According to r2SCAN, a tetragonal Ir8 Ru1(110) slab [I4/mmm, no. 139] (slab thickness = 11.5 Å) has a γ_surf of 3.10 J/m².
At the HSE12 level, the (100) surface of Ga6PAs5 [C2] (11.9 Å film) (remark: doubtful: it includes the strain energy of another functional's geometry) shows a γ_surf of 0.70 J/m².
According to AM05, a rhombohedral C1 Rh1 Ti2(11-20) slab [R-3m, no. 166] (slab thickness = 5.9 Å) (remark: doubtful: it includes the strain energy of another functional's geometry) has a γ_surf of 2.64 J/m².
According to AM05, an orthorhombic Ag2 Fe1 La5(010) slab [Pbam, no. 55] (slab thickness = 12.2 Å) (remark: doubtful: it includes the strain energy of another functional's geometry) has a γ_surf of 0.85 J/m².
According to LDA, the (110) surface of ScHfCo2 [P4/mmm] (8.8 Å film) (remark: doubtful: it includes the strain energy of another functional's geometry) has a γ_surf of 2.17 J/m².
At the r²SCAN+D3(BJ)-ATM level, a rhombohedral Mg1 S2 Sc1(10-10) slab [R-3m, no. 166] (slab thickness = 10.4 Å) shows a γ_surf of 1.21 J/m².
According to PBEsol, a rhombohedral Au1 Pd3 Sb6 Sn2(0001) slab [R-3, no. 148] (slab thickness = 3.8 Å) has a γ_surf of 0.50 J/m².
At the PET-OMat-S (machine-learned potential) level, a rhombohedral Co1 Ru5(10-10) slab [R32, no. 155] (slab thickness = 4.0 Å) shows a γ_surf of 2.99 J/m².
At the vdW-DF-C09 level, a monoclinic Cl4 Mg1 Tl2(110) slab [C2/m, no. 12] (slab thickness = 10.8 Å) (remark: doubtful: it includes the strain energy of another functional's geometry) shows a γ_surf of 0.39 J/m².
According to HISS+SOC, an orthorhombic Ni1 P1 Ta1(010) slab [Pnma, no. 62] (slab thickness = 7.1 Å) (remark: doubtful: it includes the strain energy of another functional's geometry) has a γ_surf of 2.53 J/m².
According to SOGGA, the (010) surface of Co2Pd2Ni3 [Imm2] (8.8 Å film) (remark: doubtful: it includes the strain energy of another functional's geometry) has a γ_surf of 2.61 J/m².
According to PBEsol, a tetragonal Ba1 In3 Mg1(100) slab [I-4m2, no. 119] (slab thickness = 9.5 Å) has a γ_surf of 0.74 J/m².
At the r²SCAN+D3(BJ)-ATM level, the (100) surface of Zr6MoRh [I4/mmm] (9.3 Å film) shows a γ_surf of 1.85 J/m².
At the r²SCAN+rVV10 level, a rhombohedral Hf2 Ni1 Pt1 Si2(11-20) slab [R3m, no. 160] (slab thickness = 4.2 Å) shows a γ_surf of 2.42 J/m².
According to PBEsol, a hexagonal Li1 O1(11-20) slab [P-6m2, no. 187] (slab thickness = 9.3 Å) has a γ_surf of 0.96 J/m².
At the LDA level, a hexagonal Al1 Hf1 Ni1 Pd1(11-20) slab [P-6m2, no. 187] (slab thickness = 6.2 Å) (remark: doubtful: it includes the strain energy of another functional's geometry) shows a γ_surf of 2.37 J/m².
According to r²SCAN+rVV10, an orthorhombic Ag1 Al1 Cu2(100) slab [Pmmn, no. 59] (slab thickness = 4.3 Å) has a γ_surf of 1.43 J/m².
At the vdW-DF-C09 level, a hexagonal Au1 C2 Si1 V4(11-20) slab [P-6m2, no. 187] (slab thickness = 4.4 Å) (remark: doubtful: it includes the strain energy of another functional's geometry) shows a γ_surf of 3.10 J/m².
According to SevenNet-l3i5 (machine-learned potential), the (100) surface of Cd2Hg2ZnTe5 [I-4m2] (9.1 Å film) has a γ_surf of 0.13 J/m².
According to PET-OMAD-S (machine-learned potential), the (010) surface of Hg3Zn2Se2Te3 [Cm] (6.5 Å film) has a γ_surf of 0.21 J/m².
According to PBEsol, an orthorhombic Pt1 Te5(100) slab [Cmmm, no. 65] (slab thickness = 8.2 Å) has a γ_surf of 0.65 J/m².
According to SOGGA, a triclinic P3 Ru1(001) slab [P-1, no. 2] (slab thickness = 10.9 Å) (remark: doubtful: it includes the strain energy of another functional's geometry) has a γ_surf of 1.99 J/m².
According to N12-SX, a tetragonal ordered Ba0.5Sr0.5(001) slab [I4_1/amd, no. 141] (slab thickness = 9.6 Å) (remark: doubtful: it includes the strain energy of another functional's geometry) has a γ_surf of 0.42 J/m².
At the HSE06 level, a monoclinic Cu1 Ni1 Zr2(010) slab [P2_1/m, no. 11] (slab thickness = 8.3 Å) (remark: doubtful: it includes the strain energy of another functional's geometry) shows a γ_surf of 1.93 J/m².
At the LDA level, a rhombohedral Cr6 W7(10-11) slab [R-3m, no. 166] (slab thickness = 12.4 Å) (remark: doubtful: it includes the strain energy of another functional's geometry) shows a γ_surf of 3.88 J/m².
At the LDA level, a tetragonal Cu1 Hf1 Ti1(110) slab [P4/nmm, no. 129] (slab thickness = 10.8 Å) (remark: doubtful: it includes the strain energy of another functional's geometry) shows a γ_surf of 2.19 J/m².
According to PBEsol, a monoclinic Pd5 Sn1(100) slab [C2/m, no. 12] (slab thickness = 16.5 Å) has a γ_surf of 1.78 J/m².
According to PBEsol, a monoclinic ordered BeHg0.5Zn0.5S2(010) slab [Cm, no. 8] (slab thickness = 9.2 Å) has a γ_surf of 0.32 J/m².
At the sX-LDA level, an orthorhombic Cd2 Hg1 S1 Se2(010) slab [Cmc2_1, no. 36] (slab thickness = 3.7 Å) (remark: doubtful: it includes the strain energy of another functional's geometry) shows a γ_surf of 0.31 J/m².
According to optB86b-vdW+SOC, a tetragonal Al5 Co4 Pt1(110) slab [P4/mmm, no. 123] (slab thickness = 4.0 Å) (remark: doubtful: it includes the strain energy of another functional's geometry) has a γ_surf of 2.35 J/m².
At the PBEsol level, an orthorhombic Ba1 Ca2 Sn1(001) slab [Cmcm, no. 63] (slab thickness = 9.0 Å) shows a γ_surf of 0.62 J/m².
At the r2SCAN level, an orthorhombic La1 N1 Ni2 Sb1(100) slab [Cmcm, no. 63] (slab thickness = 5.6 Å) shows a γ_surf of 1.42 J/m².